First-principles data

At the DFT-r2SCAN level, intermetallic BaAu₂Sn₄ (space group #136) shows a lightness in the CIE L*a*b* color space of 87, an a* value of 0.00, a yellowness (b*) of 1 and a C*ab of 1. According to DFT-r2SCAN, intermetallic Ti₅RhPt₄ (space group #123) has a mean Bader basin volume V_Bader of Ti of 9.8 Å3, a mean Bader basin volume V_Bader of Rh of 19.2 Å3 and a mean Bader basin volume V_Bader of Pt of 21.1 Å3. According to r2SCAN+rVV10, NaPuCl₅ (sodium plutonium chloride) (space group #15) has an on-site magnetic moment m_Pu of 3.87 μB. According to DFT-r2SCAN, Nb₂GaN (niobium gallium nitride) (space group #194) has an average Nb Bader charge of 1.10 e, an average Ga Bader charge of -0.53 e and an average N Bader charge of -1.68 e. According to DFT-r2SCAN, TlGa(SeO4)2 (space group C2/m) has a Ga 4p orbital occupancy per atom of 0.8, a band center ε_4p − E_VBM of occupied Ga states of -5.41 eV, a Se 4p orbital occupancy per atom of 1.4, a band center ε_4p − E_VBM of occupied Se states of -5.51 eV, an O 2p orbital occupancy per atom of 4.8 and a band center ε_2p − E_VBM of occupied O states of -2.40 eV. According to r2SCAN+rVV10, SrSb₃Se₆ (space group #11) has a K0 of 33 GPa. According to DFT-HSE06, K₂PdPuO₆ (potassium palladium plutonium oxide) (space group #139) has a calculated Eg (one spin channel) of 2.22 eV. According to DFT-r2SCAN, intermetallic MnFeCo₂ (space group #123) has a shear modulus G of 124 GPa, a Young's modulus of elasticity of 310 GPa, a Poisson's coefficient ν of 0.25, a D_calc of 8.27 g cm⁻³, a bulk modulus under hydrostatic loading of 205 GPa and a universal anisotropy index (5G_V/GR + KV/KR − 6) of 0.30. According to DFT-r2SCAN, Sc₂ZrAgO (scandium zirconium silver oxide) (space group #123) has a Sc–O nearest-neighbor distance of 2.19 Å, a Zr–O nearest-neighbor distance of 2.22 Å and a Zr–Ag nearest-neighbor distance of 3.10 Å. At the r2SCAN+rVV10 level, C₁₇H₁₅IO₂S (space group #2) shows a S 3p orbital occupancy per atom of 2.7, a band center ε_3p − E_VBM of occupied S states of -5.34 eV, an I 5p orbital occupancy per atom of 4.9 and a band center ε_5p − E_VBM of occupied I states of -1.77 eV. According to r2SCAN+U+rVV10, Pb₂WF₈ (lead tungsten fluoride) (space group #2) has a magnetization M of 0.00 μB per atom. According to DFT-HSE06, Pm₃Os₂O₁₀ (promethium osmium oxide) (space group #12) (remark: 4f levels left out) has a calculated band-gap energy of 0.00 eV. At the r2SCAN+rVV10 level, intermetallic YInBi (space group #139) shows an average Y Bader charge of 1.57 e, an average In Bader charge of -0.36 e and an average Bi Bader charge of -1.22 e. At the DFT-r2SCAN level, intermetallic La₆Y₅Mg (space group #71) shows a ρλ along the worst axis of 30.8 ×10⁻¹⁶ Ω m². At the DFT-r2SCAN level, BaCrN₃ (barium chromium nitride) (space group #11) shows a cell volume per atom of 15.0 Å^3/atom. According to DFT-r2SCAN, Ti₃ZnC (titanium zinc carbide) (space group #221) has an electric field gradient Vzz at Ti of -12.6 ×10²¹ V/m², a ηQ(Ti) of 0.00, a Ti NQCC (absolute value) of 75.3 MHz, a Ti NQR frequency ν_NQR (highest line) of 16.1 MHz, an electric field gradient Vzz at Zn of 0.00 ×10²¹ V/m² and an electric field gradient Vzz at C of 0.00 ×10²¹ V/m². At the DFT-r2SCAN level, intermetallic Y₃Cu₁₁ (space group #71) shows a cell volume per atom of 15.4 Å^3/atom. At the DFT-r2SCAN level, intermetallic Sc₃NiPd₂Al₃ (space group #189) shows a ρλ along the worst axis of 16.6 ×10⁻¹⁶ Ω m². At the DFT-r2SCAN level, Ti₂WB₆ (titanium tungsten boride) (space group #191) shows an elastic modulus c11 of 671 GPa, an elastic modulus c12 of 108 GPa, an elastic modulus c13 of 152 GPa, an elastic modulus c33 of 482 GPa and an elastic modulus c44 of 248 GPa. At the DFT-r2SCAN level, Sc3Ru4Al (space group Pmmm) shows a lightness in the CIE L*a*b* color space of 66, an a* value of 5, a yellowness (b*) of -8 and a C*ab of 9. At the DFT-HSE06 level, C₂₂H₂₆Br₂CuN₂O₄ (space group #2) shows a calculated band-gap energy of 3.21 eV. At the DFT-r2SCAN level, intermetallic CaAuZn₃ (space group #63) shows a cell volume per atom of 19.2 Å^3/atom. At the r2SCAN+rVV10 shifted to the HSE06 gap level, Ba₂SrB₂S₆ (space group #12) shows an index of refraction at 589 nm for light polarized 8° from the c-axis of 2.03, a refractive index n along [010] at λ = 589 nm of 2.29 and a refractive index at 589 nm nearly parallel to a* of 2.32. According to DFT-r2SCAN, Ba2Cu2IrO6 (space group R-3m) has an unsigned on-site spin magnetic moment (Ir, w/ SOC) of 0.62 μB. According to DFT-r2SCAN, intermetallic PtZn₂Ga₈ (space group #12) has a mean Bader basin volume V_Bader of Pt of 21.9 Å3, a mean Bader basin volume V_Bader of Zn of 14.9 Å3 and a mean Bader basin volume V_Bader of Ga of 18.2 Å3. According to DFT-r2SCAN, intermetallic Ca₅In₂Ga₂ (space group #64) has an electric field gradient Vzz at In of -10.7 ×10²¹ V/m², a ηQ(In) of 0.99, an In NQCC (absolute value) of 200 MHz, an In NQR frequency ν_NQR (highest line) of 30.6 MHz, an electric field gradient Vzz at Ga of -8.87 ×10²¹ V/m² and a ηQ(Ga) of 0.25. According to DFT-r2SCAN, intermetallic TiMn₆Al₅ (space group #71) has a Fermi-level DOS projected onto Ti 3d orbitals (per eV per Ti atom) of 0.47, a Fermi-level DOS projected onto Mn 3d orbitals (per eV per Mn atom) of 0.57 and a Fermi-level DOS projected onto Al 3p orbitals (per eV per Al atom) of 0.18. At the DFT-r2SCAN level, HfGe₂ (hafnium germanide) (space group #180) shows an electric field gradient Vzz at Hf of -4.51 ×10²¹ V/m², a ηQ(Hf) of 0.15, a Hf NQCC (absolute value) of 367 MHz, a Hf NQR frequency ν_NQR (highest line) of 78.5 MHz, an electric field gradient Vzz at Ge of -9.54 ×10²¹ V/m² and a ηQ(Ge) of 0.63. At the r2SCAN+rVV10 level, LaY₃Se₄ (lanthanum yttrium selenide) (space group #221) shows an electric field gradient Vzz at La of 0.00 ×10²¹ V/m², an electric field gradient Vzz at Y of 0.56 ×10²¹ V/m² and a ηQ(Y) of 0.00. According to DFT-r2SCAN, Y₂Ni₄AgGe₃ (yttrium nickel silver germanide) (space group #115) has a mean Bader basin volume V_Bader of Y of 15.2 Å3, a mean Bader basin volume V_Bader of Ni of 14.8 Å3, a mean Bader basin volume V_Bader of Ag of 18.1 Å3 and a mean Bader basin volume V_Bader of Ge of 18.2 Å3. At the DFT-r2SCAN level, η-Ti₃NiAl₂N shows a shear modulus G of 135 GPa, a Young's modulus of elasticity of 323 GPa, a Poisson's coefficient ν of 0.20, a D_calc of 4.95 g cm⁻³, a bulk modulus under hydrostatic loading of 177 GPa and a universal anisotropy index (5G_V/GR + KV/KR − 6) of 0.00. According to DFT-r2SCAN, HfVAs (space group Pnma) has a V NQCC (absolute value) of 3.44 MHz, a V NQR frequency ν_NQR (highest line) of 0.736 MHz, an electric field gradient Vzz at As of -3.24 ×10²¹ V/m², a ηQ(As) of 0.90, an As NQCC (absolute value) of 24.4 MHz and an As NQR frequency ν_NQR (highest line) of 13.7 MHz.